PdAgZnGa (F-43m) by r2SCAN → K0 132 GPa
La₂YPdPt₂Sn₃ (Amm2) by r2SCAN → K0 100 GPa